| formula | space group | method | remark | result |
|---|---|---|---|---|
| In2N4ScY | Cm | SevenNet-0 (machine-learned potential) | without LO-TO splitting | highest phonon wavenumber at q = 0 (without LO–TO splitting) 542 cm^-1 |
| AlAsBSb | R3m | PET-OMAD-S (machine-learned potential) | - | min. optical phonon freq. at Γ (imag. as negative) 73.82 cm^-1 |
| Ge3Ni2Pd2Si | Pm | MACE-MPA-0 (machine-learned potential) | - | incompressibility 120 GPa |
| Os2Zr | P63/mmc | r2SCAN+rVV10 | - | mean density of states in a window of roughly ±0.4 eV centred on EF 0.854 states/eV per atom |